crystal & system & functional & remark & average length of the stretching bonds [Å] \\
\hline
α-cristobalite SiO2(101) with 4.9 single silanols per nm² & band of the O-H stretch of OH bonded to Al and Si (mixed with the O-H stretch of weakly hydrogen-bonded OH bonded to Si; one mode per cell) at the reacting site after the step O-SiMe3* + Al2Me6 → O-Al2Me5* + SiMe4 (earlier: SiMe3(NMe2) binds at O-H and loses NMe2 as HNMe2), 1.6 nm² cell & rev-vdW-DF2 & the product may have lower forms & 0.979 \\